{"formula": "dicalcium cuprate", "sg": "Immm", "xc": "r²SCAN linear response", "energy width of the spin-wave dispersion from a linear-response (LR) calculation [meV]": 473, "Weiss temperature from linear-response exchange parameters [K]": -374, "magnon velocity vm calculated by the linear-response method [km s⁻¹]": 268.8, "mean-field T_N from linear-response exchange constants [K]": 485}
{"formula": "GeTaO4", "sg": "C2/c", "xc": "r²SCAN", "calculated VBM–CBM gap [eV]": 2.67}
{"formula": "Ir3NiFe6", "sg": "R3m", "xc": "r²SCAN", "elastic shear modulus [GPa]": 63, "Young's modulus [GPa]": 172}
{"formula": "La2SbO5", "sg": "P-1", "xc": "r²SCAN+rVV10", "crystal density [g/cm3]": 6.40, "formation energy ΔEcp relative to the most competing phases [meV atom⁻¹]": 51, "cohesive energy [eV per atom]": 6.19}